Computed values

otherwise H-covered Si(111), reaction SiHCl3(g) → SiHCl2* + Cl* (dissociative adsorption) at two neighbouring top atoms (bare Si and bare Si), 1.15 nm² cell; transition-state theory on HSE06-D3(BJ)//r2SCAN+rVV10 (remark: r2SCAN+rVV10 missed its lab check on barriers); log10 of the rate of crossing the barrier in s⁻¹ (from the gas at 1 Torr, per free site, 400 °C) 2.5; log10 of the rate of crossing the barrier in s⁻¹ (from the gas at 1 Torr, per free site, 600 °C) 2.3; log10 of the rate of crossing the barrier in s⁻¹ (from the gas at 1 Torr, per free site, 800 °C) 2.3; log10 of the rate of crossing the barrier in s⁻¹ (from the gas at 1 Torr, per free site, 1000 °C) 2.2; log10 of the rate constant of crossing the barrier in s⁻¹ (from the adsorbed state, 400 °C) 9.8; log10 of the rate constant of crossing the barrier in s⁻¹ (from the adsorbed state, 600 °C) 10.3
α-cristobalite SiO2(101) with 4.9 Si-CH3 per nm², etch step (*O)3Si(CH3) + H2O(g) → (*O)2Si(CH3)(OH) + *OH (H2O breaking the Si-O back bond), 1.63 nm² cell; transition-state theory on r2SCAN+rVV10 (remark: this method missed its lab check on barriers; a lower path may exist); log10 of the rate of crossing the barrier in s⁻¹ (from the gas at 1 Torr, per free site, 25 °C) -22.7; log10 of the rate of crossing the barrier in s⁻¹ (from the gas at 1 Torr, per free site, 250 °C) -12.2; log10 of the rate of crossing the barrier in s⁻¹ (from the gas at 1 Torr, per free site, 600 °C) -6.6; log10 of the rate constant of crossing the barrier in s⁻¹ (from the adsorbed state, 25 °C) -18.5; log10 of the rate constant of crossing the barrier in s⁻¹ (from the adsorbed state, 250 °C) -5.6; log10 of the rate constant of crossing the barrier in s⁻¹ (from the adsorbed state, 600 °C) 1.2
bare Si(001)-2×1 slab with Ge substituted for all Si in the three topmost layers, reaction Ge2H6(g) → GeH3* + GeH3* (dissociative adsorption; the two halves go to facing atoms of two dimer rows) at whichever two nearby dimer atoms give the lowest path (bare Ge and bare Ge), 2.36 nm² supercell; transition-state theory on HSE06-D3(BJ)//r2SCAN+rVV10 (remark: r2SCAN+rVV10 missed its lab check on barriers); log10 of the rate of crossing the barrier in s⁻¹ (from the gas at 1 Torr, per free site, 400 °C) 2.1; log10 of the rate of crossing the barrier in s⁻¹ (from the gas at 1 Torr, per free site, 600 °C) 2.0; log10 of the rate of crossing the barrier in s⁻¹ (from the gas at 1 Torr, per free site, 800 °C) 2.0; log10 of the rate of crossing the barrier in s⁻¹ (from the gas at 1 Torr, per free site, 1000 °C) 2.0; log10 of the rate constant of crossing the barrier in s⁻¹ (from the adsorbed state, 400 °C) 7.3; log10 of the rate constant of crossing the barrier in s⁻¹ (from the adsorbed state, 600 °C) 8.4
(0001) face of 4H-SiC with one hydrogen atom bonded to every surface silicon atom, etch step (*C)3SiH + CH3(g) → (*C)3Si• + CH4(g) (CH3• taking H), cell area 0.98 nm²; transition-state theory on HSE06-D3(BJ)//r2SCAN+rVV10 (remark: this method missed its lab check on barriers; on the hexagonally stacked one of this polytype's two terraces; semilocal DFT tends to lower or remove radicals' barriers); log10 of the rate of crossing the barrier in s⁻¹ (from the gas at 1 Torr, per free site, 25 °C) 3.9; log10 of the rate of crossing the barrier in s⁻¹ (from the gas at 1 Torr, per free site, 250 °C) 4.1; log10 of the rate of crossing the barrier in s⁻¹ (from the gas at 1 Torr, per free site, 600 °C) 4.5; log10 of the rate constant of crossing the barrier in s⁻¹ (from the adsorbed state, 25 °C) 10.3
Ge(111), with one H on each top Ge atom, etch step (*Ge)2GeF2 + HF(g) → (*Ge)GeF3 + *GeH (HF breaking the Ge-Ge back bond; once the site has reacted with 1 HF), 1.25 nm² cell; transition-state theory on HSE06-D3(BJ)//r2SCAN+rVV10 (remark: r2SCAN+rVV10 missed its lab check on barriers); log10 of the rate of crossing the barrier in s⁻¹ (from the gas at 1 Torr, per free site, 25 °C) -20.3; log10 of the rate of crossing the barrier in s⁻¹ (from the gas at 1 Torr, per free site, 250 °C) -10.4; log10 of the rate of crossing the barrier in s⁻¹ (from the gas at 1 Torr, per free site, 600 °C) -5.0; log10 of the rate constant of crossing the barrier in s⁻¹ (from the adsorbed state, 25 °C) -16.3; log10 of the rate constant of crossing the barrier in s⁻¹ (from the adsorbed state, 250 °C) -4.1; log10 of the rate constant of crossing the barrier in s⁻¹ (from the adsorbed state, 600 °C) 2.4